First-principles data

1. B–O bond cleavage in B(OH)2-OSi(OH)3 (a borosilicate glass cluster model) by H3PO4 in aqueous solution, 4 additional explicit H₂O, etchant at 1 mol L⁻¹, associative reaction path: ωB97M-V/SMD//B3LYP-D4 (remark: this method missed its lab check) G(product complex) − G(separated reactants) at 25 °C 30.8 kJ/mol
2. HF-induced splitting of Zr(OH)3-OZr(OH)3 (ZrO2 model cluster) at its Zr–O bond with H3O⁺ as co-reactant under aqueous conditions, 1 M pre-complexed etchant, +3 explicit H2O, new metal-ligand bond forms first: ωB97M-V/C-PCM//B3LYP-D4 (remark: this method missed its lab check; includes the metal's uptake of water; the metal may hold too few waters; forms with a further bridge, which can be much lower, were left out) G(product complex) − G(separated reactants) at 25 °C -219.6 kJ/mol
3. Si–N bond cleavage in the silicon nitride cluster model Si(NH2)2(OH)-NH2 by two HF molecules in aqueous solution, reactants plus 3 explicit H2O, preformed etchant complex conc. 1 M, associative mechanism: r²SCAN-D4/SMD//B3LYP-D4 (remark: this method missed its lab check) G(product complex) − G(separated reactants) at 25 °C -132.1 kJ/mol
4. Ge(GeH3)3-GeH3/H2O etch reaction (germanium cluster model, Ge-Ge bond breaking, H3PO4-assisted, aqueous), explicit solvation by 3 extra waters, 1 molar etchant, direct channel, not via an adduct: ωB97M-V/C-PCM//B3LYP-D4 (remark: this method missed its lab check; a structure keeps a stray imaginary mode) G(product complex) − G(separated reactants) at 25 °C 85.0 kJ/mol
5. the aqueous cleavage of the Si-Si bond of SiH(OH)-Si on an edge of a ten-atom cage cut from silicon and capped with H, as on a (100) face (a cluster model of silicon) by NH2O⁻, 3 further explicit waters, etchant at 1 mol/L, associative path: r²SCAN-D4/SMD//B3LYP-D4 (remark: this method missed its lab check) G(product complex) − G(separated reactants) at 25 °C -77.3 kJ/mol
6. aqueous cleavage of the Ge-O bond of GeH2(GeH3)-OH (a cluster model of germanium) by F⁻, 3 additional explicit H₂O, etchant at 1 mol L⁻¹, associative reaction path: ωB97M-V/C-PCM//B3LYP-D4 (remark: this method missed its lab check) G(product complex) − G(separated reactants) at 25 °C 93.5 kJ/mol
7. aqueous cleavage of the Si-Sb bond of SiF3-SbH2 (a cluster model of antimony-doped silicon) by water, associative route in pure H₂O, 3 explicit waters in addition to the reactants: LC-ωPBE-D3(BJ)/SMD//B3LYP-D4 (remark: this method missed its lab check) G(product complex) − G(separated reactants) at 25 °C -56.4 kJ/mol
8. Sn–O bond cleavage in Sn(OH)3-OSn(OH)3 (a cluster model of SnO2) by OH⁻ in aqueous solution, 6 additional explicit water molecules, 1 M etchant, hydrolysis: ωB97M-V/C-PCM//B3LYP-D4 (remark: this method missed its lab check; includes the metal's uptake of water; the metal may hold too few waters; forms with a further bridge, which can be much lower, were left out) G(product complex) − G(separated reactants) at 25 °C -161.6 kJ/mol
9. Ti–N bond cleavage in TiF3-NH2 (a cluster model of an oxidized titanium nitride surface) by H3PO4 in aqueous solution, 3 additional explicit water molecules, 1 M etchant, pathway in which the metal first binds the incoming group: ωB97M-V/SMD//B3LYP-D4 (remark: this method missed its lab check; includes the metal's uptake of water; the metal may hold too few waters) G(product complex) − G(separated reactants) at 25 °C -136.6 kJ/mol
10. aqueous cleavage of the Si-N bond of Si(SiH3)2(NH2)-NHSiH3 (a cluster model of silicon-rich nitride) by water, associative route in pure H₂O, 3 explicit waters in addition to the reactants: r²SCAN-D4/SMD//B3LYP-D4 (remark: this method missed its lab check) G(product complex) − G(separated reactants) at 25 °C -31.5 kJ/mol
11. H3PO4-induced splitting of GaCl2(H2O)-SbH2 (GaSb model cluster) at its Ga–Sb bond under aqueous conditions, 3 additional explicit water molecules, 1 M etchant, pathway in which the metal first binds the incoming group: r²SCAN-D4/SMD//B3LYP-D4 (remark: this method missed its lab check; includes the metal's uptake of water; the metal may hold too few waters) G(product complex) − G(separated reactants) at 25 °C 0.4 kJ/mol
12. the aqueous cleavage of the Si-N bond of SiF3-NHSiH3 (a cluster model of silicon nitride) by HF2⁻, 2 further explicit waters, etchant at 1 mol/L, associative path: ωB97M-V/C-PCM//B3LYP-D4 (remark: this method missed its lab check) G(product complex) − G(separated reactants) at 25 °C -70.0 kJ/mol
13. the aqueous cleavage of the Si-H bond of Si(SiH3)(OH)2-H (a cluster model of silicon) by NH2O⁻, 3 further explicit waters, etchant at 1 mol/L, associative path: r²SCAN-D4/SMD//B3LYP-D4 (remark: this method missed its lab check) G(product complex) − G(separated reactants) at 25 °C -103.4 kJ/mol
14. the aqueous cleavage of the Si-Si bond of Si(SiH3)(OH)2-SiH3 (a cluster model of silicon) by OH⁻, 2 further explicit waters, etchant at 1 mol/L, associative path: PBE0-D3(BJ)/SMD//B3LYP-D4 (remark: this method missed its lab check) G(product complex) − G(separated reactants) at 25 °C -114.9 kJ/mol
15. HF-induced splitting of VO(OH)2-OVO(OH)2 (V2O5 model cluster) at its V–O bond under aqueous conditions, 3 additional explicit water molecules, 1 M etchant, pathway in which the metal first binds the incoming group: PBE0-D3(BJ)/SMD//B3LYP-D4 (remark: this method missed its lab check; includes the metal's uptake of water; the metal may hold too few waters; forms with a further bridge, which can be much lower, were left out) G(product complex) − G(separated reactants) at 25 °C 48.8 kJ/mol
16. Ga–N bond cleavage in GaCl2(H2O)-NHGa(OH)2(H2O) (a cluster model of GaN) by HF2⁻ in aqueous solution, 3 additional explicit water molecules, 1 M etchant, pathway in which the metal first binds the incoming group: r²SCAN-D4/SMD//B3LYP-D4 (remark: this method missed its lab check; includes the metal's uptake of water; the metal may hold too few waters; forms with a further bridge, which can be much lower, were left out) G(product complex) − G(separated reactants) at 25 °C -48.6 kJ/mol
17. aqueous cleavage of the Si-N bond of the silicon oxynitride cluster model Si(OSiH3)3-NHSiH3 by F⁻ with NH4⁺, reactants plus 3 explicit H2O, preformed etchant complex conc. 1 M, associative mechanism: ωB97M-V/C-PCM//B3LYP-D4 (remark: this method missed its lab check) G(product complex) − G(separated reactants) at 25 °C 1.1 kJ/mol
18. aqueous cleavage of the Ti-N bond of Ti(OH)3-NHTi(OH)3 (a cluster model of the oxidised surface of a nitride of Ti) by oxalic acid, 3 additional explicit water molecules, 1 M etchant, pathway in which the metal first binds the incoming group: LC-ωPBE-D3(BJ)/SMD//B3LYP-D4 (remark: this method missed its lab check; includes the metal's uptake of water; the metal may hold too few waters; forms with a further bridge, which can be much lower, were left out) G(product complex) − G(separated reactants) at 25 °C -158.4 kJ/mol
19. Si–Si bond rupture in aqueous medium with OH⁻ as the etching species (silicon represented by the cluster Si(OH)3–SiH2SiH3), 3 additional explicit H₂O, etchant at 1 mol L⁻¹, associative reaction path: DLPNO-CCSD(T)/CBS//B3LYP-D4 plus ωB97M-V/SMD solvation (remark: this method missed its lab check) G(product complex) − G(separated reactants) at 25 °C -112.8 kJ/mol
20. Si–Ge bond cleavage in Si(OH)2F-GeH3 (a cluster model of SiGe) by OH⁻ in aqueous solution, 3 additional explicit H₂O, etchant at 1 mol L⁻¹, associative reaction path: ωB97M-V/SMD//B3LYP-D4 (remark: this method missed its lab check) G(product complex) − G(separated reactants) at 25 °C -118.7 kJ/mol
21. the aqueous cleavage of the Si-Ge bond of SiH(GeH3)(OH)-GeH3 (a cluster model of SiGe) by HF2⁻ with NH4⁺, 3 further explicit waters, etchant at 1 mol/L, its parts already together, associative path: LC-ωPBE-D3(BJ)/SMD//B3LYP-D4 (remark: this method missed its lab check) G(product complex) − G(separated reactants) at 25 °C -77.4 kJ/mol
22. combined attack of HF and H3O⁺ in water that cleaves the Ti–N bond of the oxidized titanium nitride surface model Ti(OH)3-NH2, 1 M pre-complexed etchant, +3 explicit H2O, new metal-ligand bond forms first: LC-ωPBE-D3(BJ)/SMD//B3LYP-D4 (remark: this method missed its lab check; includes the metal's uptake of water; the metal may hold too few waters) G(product complex) − G(separated reactants) at 25 °C -93.4 kJ/mol
23. splitting of WO2(OH)-OWO2OH (model cluster for WO3) at its W–O bond by aqueous HF with two etchant molecules taking part, 1 M pre-complexed etchant, +3 explicit H2O, new metal-ligand bond forms first: PBE0-D3(BJ)/SMD//B3LYP-D4 (remark: this method missed its lab check; includes the metal's uptake of water; the metal may hold too few waters; forms with a further bridge, which can be much lower, were left out) G(product complex) − G(separated reactants) at 25 °C -21.3 kJ/mol
24. the aqueous cleavage of the Ge-Ge bond of GeH2(GeH3)-GeH3 (a cluster model of germanium) by HF2⁻, 4 further explicit waters, etchant at 1 mol/L, direct path with no adduct: r²SCAN-D4/SMD//B3LYP-D4 (remark: this method missed its lab check; a structure keeps a stray imaginary mode) G(product complex) − G(separated reactants) at 25 °C 37.8 kJ/mol
25. HF-induced splitting of Ga(OH)2(H2O)-SbH2 (GaSb model cluster) at its Ga–Sb bond under aqueous conditions, 3 additional explicit water molecules, 1 M etchant, pathway in which the metal first binds the incoming group: PBE0-D3(BJ)/SMD//B3LYP-D4 (remark: this method missed its lab check; includes the metal's uptake of water; the metal may hold too few waters) G(product complex) − G(separated reactants) at 25 °C -2.0 kJ/mol
26. reaction in which peracetic acid oxidizes the Si–Ge bond of the SiGe model cluster Si(GeH3)(SiH3)(OH)–GeH3 in water, 3 additional explicit water molecules, 1 M etchant, stepwise oxidation: PBE0-D3(BJ)/SMD//B3LYP-D4 (remark: this method missed its lab check; a structure keeps a stray imaginary mode) G(product complex) − G(separated reactants) at 25 °C -415.3 kJ/mol
27. Si–O bond cleavage in Si(OSiH3)(OH)2-OSiH3 (a cluster model of SiO2) by HF2⁻ in aqueous solution, 4 additional explicit H₂O, etchant at 1 mol L⁻¹, associative reaction path: PBE0-D3(BJ)/SMD//B3LYP-D4 (remark: this method missed its lab check) G(product complex) − G(separated reactants) at 25 °C 12.9 kJ/mol
28. aqueous cleavage of the Si-N bond of SiCl(OH)2-NHSiH3 (a cluster model of nitride with leftover Cl) by HF2⁻ with NH4⁺, reactants plus 3 explicit H2O, preformed etchant complex conc. 1 M, associative mechanism: PBE0-D3(BJ)/SMD//B3LYP-D4 (remark: this method missed its lab check) G(product complex) − G(separated reactants) at 25 °C -40.7 kJ/mol
29. breaking of the silicon-silicon bond in Si(SiH3)F2-SiH3 (a molecular model of silicon) by the F⁻ ion in water, 2 additional explicit H₂O, etchant at 1 mol L⁻¹, associative reaction path: LC-ωPBE-D3(BJ)/SMD//B3LYP-D4 (remark: this method missed its lab check) G(product complex) − G(separated reactants) at 25 °C -127.0 kJ/mol
30. Si–N bond cleavage in the silicon nitride cluster model Si(OH)3-N(SiH3)2 by two HF molecules in aqueous solution, reactants plus 3 explicit H2O, preformed etchant complex conc. 1 M, associative mechanism: ωB97M-V/C-PCM//B3LYP-D4 (remark: this method missed its lab check) G(product complex) − G(separated reactants) at 25 °C -19.3 kJ/mol
31. OH⁻-induced rupture of the Si–Si bond in the model silicon cluster SiH3-SiH3 in water, 6 additional explicit H₂O, etchant at 1 mol L⁻¹, associative reaction path: r²SCAN-D4/SMD//B3LYP-D4 (remark: this method missed its lab check) G(product complex) − G(separated reactants) at 25 °C -73.0 kJ/mol
32. HF-induced splitting of Ge(OH)-OGeOH (GeO model cluster) at its Ge–O bond under aqueous conditions, 3 additional explicit H₂O, etchant at 1 mol L⁻¹, associative reaction path: r²SCAN-D4/SMD//B3LYP-D4 (remark: this method missed its lab check) G(product complex) − G(separated reactants) at 25 °C -29.6 kJ/mol